Calculations on SnGe2O6 (C2) (C2 order with 33% unlike pairs) with GGA-PBEsol (remark: doubtful: it includes the strain energy of another functional's geometry) yield an energy relative to the C2 order with 67% unlike pairs of 7.613 meV/atom.